Computed values

ordered RuGe$_{0.25}$Si$_{0.75}$ in R3, rhombohedral by GGA-PBE -> lattice constant a 6.721 Å, lattice constant c 8.344 Å
Sn$_{5}$SiGe$_{6}$ in P31m, trigonal, neutral vacancy on the Ge sublattice (site 1 of 3), 36-atom cell, from the pure elements by PBE+rVV10L (remark: doubtful: it includes the strain energy of another functional's geometry) -> formation energy 1.64 eV